DFT results

[transition-state theory on r²SCAN+rVV10] Cu(111) clean surface, reaction W(CO)6 → W(CO)5* + CO* (dissociative adsorption), 0.88 nm² surface cell (remark: this method missed its lab check on barriers; a barrierless path may exist): decadic logarithm of the rate per available site in 1/s, from the gas phase over the barrier, at 1 Torr and 400 °C = 3.9
[transition-state theory on HSE06-D3(BJ)//r²SCAN+rVV10] Si(001) 2×1 surface, H-terminated away from the reaction site, with one Sb atom immediately beneath the site, reaction SiH2Cl2(g) → SiH2Cl* + Cl* (dissociative adsorption) at the two atoms of one dimer (bare Si and bare Si), 2.36 nm² surface cell (remark: r2SCAN+rVV10 missed its lab check on barriers): decadic logarithm of the rate per available site in 1/s, from the gas phase over the barrier, at 1 Torr and 400 °C = 2.1, decadic logarithm of the rate per available site in 1/s, from the gas phase over the barrier, at 1 Torr and 600 °C = 2.0, decadic logarithm of the rate per available site in 1/s, from the gas phase over the barrier, at 1 Torr and 800 °C = 1.9, decadic logarithm of the rate per available site in 1/s, from the gas phase over the barrier, at 1 Torr and 1000 °C = 2.0, base-10 logarithm of the rate constant (s⁻¹) at 400 °C, with the adsorbed state as the initial state = 9.1, base-10 logarithm of the rate constant (s⁻¹) at 600 °C, with the adsorbed state as the initial state = 9.7
[transition-state theory on HSE06-D3(BJ)//r²SCAN+rVV10] β-Si3N4(0001) with 6.0 NH2 and 6.0 NH per nm², etch step (*N)2SiF2 + H2(g) → (*N)SiHF2 + *NH (H2 breaking the Si-N back bond; once the site has reacted with 1 HF; the site also has a dative bond to *NH2), 1.50 nm² cell (remark: r2SCAN+rVV10 missed its lab check on barriers): log10 of the rate in s⁻¹ at which a free site reacts over the barrier with the gas at 1 Torr, 25 °C = -24.9, log10 of the rate in s⁻¹ at which a free site reacts over the barrier with the gas at 1 Torr, 250 °C = -12.7, log10 of the rate in s⁻¹ at which a free site reacts over the barrier with the gas at 1 Torr, 600 °C = -6.3
[transition-state theory on HSE06-D3(BJ)//r²SCAN+rVV10] clean germanium-terminated silicon (001) surface, 2×1, reaction Ge2H6(g) → GeH3* + GeH3* (dissociative adsorption; the two halves go to facing atoms of two dimer rows) at whichever two nearby dimer atoms give the lowest path (bare Ge and bare Ge), 2.36 nm² surface cell (remark: r2SCAN+rVV10 missed its lab check on barriers): decadic logarithm of the rate per available site in 1/s, from the gas phase over the barrier, at 1 Torr and 400 °C = 2.4, decadic logarithm of the rate per available site in 1/s, from the gas phase over the barrier, at 1 Torr and 600 °C = 2.3, decadic logarithm of the rate per available site in 1/s, from the gas phase over the barrier, at 1 Torr and 800 °C = 2.2, decadic logarithm of the rate per available site in 1/s, from the gas phase over the barrier, at 1 Torr and 1000 °C = 2.2, base-10 logarithm of the rate constant (s⁻¹) at 400 °C, with the adsorbed state as the initial state = 7.7, base-10 logarithm of the rate constant (s⁻¹) at 600 °C, with the adsorbed state as the initial state = 8.8